Ni segregated at the Σ5 (310)[001] symmetric tilt grain boundary in fcc Rh, Rh substitutional site, 1.8 Å off the boundary plane, 1 solute/0.91 nm² by DFT-r2SCAN (remark: this method missed its lab check) => segregation energy from a substitutional site in bulk Rh (negative if bound) -0.16 eV